DFT results

When C3 Hf6 O2 (space group C2/m) is calculated with MACE-MPA-0 (machine-learned potential), the Debye temperature ΘD from the average sound velocity is 404.7 K.
We ran DFT-r2SCAN on the Co_Se (q = 0) defect (site 3 of 6) in a sheet of Co2 Pd1 Se12 Ta4 (cell size N_atoms = 38) and found that its conduction band minimum below the vacuum level is 5.2 eV.
When Ba3 Nb1 O9 Sn2 (space group P-3m1) is calculated with DFT-PBEsol, the formation energy per atom is -2.5 eV/atom.
When F6 K1 Mn1 V1(11-20) (space group P312) (10.9 Å thin film) is calculated with r2SCAN+rVV10, the magnetic moment is 0.8 μB per atom.
When the Cd_Sn defect (10-fold site) in Au3 In3 Pd1 Sn2 (space group P3m1) (1 out of 8) is calculated with r2SCAN+SOC (remark: doubtful: it includes the strain energy of another functional's geometry), the substitutional energy is -0.3 eV.
When the Mn_Mo defect (8-fold site) in Co1 Mo3 V4 (space group P4/mmm) (1 out of 12) is calculated with DFT-PBEsol, the DOS within ~0.4 eV of EF is 0.931 states/eV per atom, the degree of spin polarisation around EF is 8.23 %, the total magnetization of the cell is 4.127 μ_B and the largest atomic spin magnetic moment is 0.891 μ_B.
We ran DFT-r2SCAN on the Zn_Au defect in A15 Ta3Au (1 out of 8) and found that its DOS within ~0.4 eV of EF is 0.988 states/eV per atom.
When Cd1 Hg2 Te5 Zn2 (space group R3m) is calculated with DFT-r2SCAN, the formation energy per atom is -0.4 eV/atom.
When Ba1 Fe1 O8 S2 (space group P-3) is calculated with r2SCAN+rVV10, the largest atomic spin magnetic moment is 3.592 μ_B.
We ran r2SCAN+D3(BJ) on Hf2 Se1 Te3 (space group Pm) and found that its volume per atom is 30 Å^3/atom.
We ran BLYP on C3 N6 Y2 (space group C2/m) and found that its formation energy per atom is -1.0 eV/atom.
When Ni2 Pd1 Pt1(11-20) (space group R3m) (8.0 Å thin film) is calculated with DFT-HSE06, the magnetic moment is 0.7 μB per atom.
When the V_Hf (q = 0) defect (14-fold site) in Co1 Hf3 (space group Cmcm) (cell size N_atoms = 24) is calculated with DFT (LDA), the DOS within ~0.4 eV of EF is 1.172 states/eV per atom.
When the P_i (q = 0) defect in As2 P1 Te3 Y6 (space group P-1) (cell size N_atoms = 36) is calculated with DFT (LDA), the DOS within ~0.4 eV of EF is 0.329 states/eV per atom.
We ran DFT-r2SCAN on Co2 Y2 Zn1(100) (space group Immm) (8.1 Å thin film) and found that its calculated electronic band gap is 0.0 eV.
We ran DFT-PBEsol on C6 Nb3 Ru4 Ta1 (space group P1) and found that its calculated electronic band gap is 0.0 eV.